Computed values

According to r2SCAN+D4, rhombohedral SrMg2TeO6 (R-3, rhombohedral) (pressurized to 2.5 GPa) has a static dielectric constant ε0 of 11.
According to r²SCAN, tetragonal BeMg4S5 (I-4m2, tetragonal) has a static dielectric constant ε0 of 7.
According to r²SCAN, 27R-SiC (-0.8% (0001) biaxial strain) has a static dielectric constant ε0 of 10. Experiment gives unstrained SiC (phase not stated) a static permittivity of 10 (labelled high frequency).
According to r²SCAN, cubic Tl3VSe4 (I-43m, cubic) (+3% (111) biaxial strain) has a static dielectric constant ε0 of 23.
According to r2SCAN+D4, monoclinic K2NaH3F6 (C2/m, monoclinic) has a static dielectric constant ε0 of 5.
According to GGA-PBEsol, orthorhombic InAl2As3 (Pmn2_1, orthorhombic) (remark: doubtful) has a static dielectric constant ε0 of 13.
At the GGA-PBEsol level, orthorhombic RbCN (Pmmn, orthorhombic) shows a static dielectric constant ε0 of 5.
At the r²SCAN level, Pb2BO3Br (P321) shows a static dielectric constant ε0 of 12.